Computed values

compound & symmetry & system & functional & remark & result \\
\hline
zinc-blende AlP & #216 & - & MACE-MPA-0 (machine-learned potential) & - & highest zone-centre vibration of the computed cell 416.8 cm⁻¹ \\
InAlSc$_{3}$YN$_{6}$ & #25 & - & PET-OMat-S (machine-learned potential) & - & highest zone-centre vibration of the computed cell 663.5 cm⁻¹ \\
Al$_2$InGaP$_3$As & Cm & - & SevenNet-0 (machine-learned potential) & - & highest zone-centre vibration of the computed cell 402.9 cm⁻¹; energy of mixing from In3GaP3As and Al3GaP3As in the Cm structure 5.227 meV/atom \\
chalcopyrite ZnGeP2 & I-42d & - & SevenNet-0 (machine-learned potential) & - & highest zone-centre vibration of the computed cell 306.7 cm⁻¹ \\
ordered AlSb$_{0.5}$As$_{0.5}$ & #115 & - & GGA-PBE & - & highest zone-centre vibration of the computed cell 359.9 cm⁻¹; energy of mixing from AlSb and AlAs in the F-43m structure 34.47 meV/atom \\
B$_{4}$C$_{2}$SeS & - & freestanding sheet & LDA & - & highest zone-centre vibration of the computed cell 1023 cm⁻¹ \\
Cs2AgInBr3Cl3 & Fmm2 & - & GGA-PBEsol & - & highest zone-centre vibration of the computed cell 238.8 cm⁻¹ \\
As$_{2}$S$_{2}$Se & #109 & - & PET-OMat-S+D3(BJ) (machine-learned potential) & doubtful: it relaxed to a cell whose proportions differ from the given one's by over 8% & highest zone-centre vibration of the computed cell 370.9 cm⁻¹ \\
In$_2$AlGaP$_3$As & Cm & - & GGA-PBEsol & - & highest zone-centre vibration of the computed cell 420.2 cm⁻¹; energy of mixing from In2Ga2P3As and In2Al2P3As in the Cm structure 2.528 meV/atom \\
Co2ZrSi2 & Fmmm & - & SevenNet-0 (machine-learned potential) & - & highest zone-centre vibration of the computed cell 461.4 cm⁻¹ \\
Mg$_{2}$Rb$_{2}$Br$_{3}$I$_{3}$ & #187 & - & PET-OMat-S (machine-learned potential) & - & highest zone-centre vibration of the computed cell 288.1 cm⁻¹ \\
GaBAl$_{2}$As$_{2}$Sb$_{2}$ & #8 & - & GGA-PBEsol & - & highest zone-centre vibration of the computed cell 578.1 cm⁻¹; energy of mixing from GaAlAsSb and BAlAsSb in the Cm structure -29.07 meV/atom \\